Computed values

Task: estimate the GGA-PBEsol result for MoNbCo$_6$ [P$\bar{6}$m2].
Answer: density of states within about 0.2 eV of the Fermi level 0.976 states/eV per atom

Task: estimate the GGA-PBEsol result for MnHg [P4/mmm] (on the lattice of PdHg).
Answer: density of states within about 0.2 eV of the Fermi level 0.911 states/eV per atom, mean Fermi velocity 4.106 10⁵ m/s, spin polarisation near the Fermi level -60.41 %, shear modulus (Hill average) 32.35 GPa, Young's modulus (Hill average) 86.65 GPa and elastic constant C11 118.8 GPa

Task: estimate the r²SCAN result for B2 ScRu [Pm$\bar{3}$m] (uniaxial strain ∥ [001]: -2.4%).
Answer: density of states within about 0.2 eV of the Fermi level 0.834 states/eV per atom and mean Fermi velocity 5.567 10⁵ m/s

Task: estimate the GGA-PBE result for TiVGe$_4$ [F222] (uniaxial strain ∥ [100]: -0.8%).
Answer: density of states within about 0.2 eV of the Fermi level 0.456 states/eV per atom, energy relative to the unstrained cell 0.596 meV/atom and uniaxial stress, positive in tension -1.441 GPa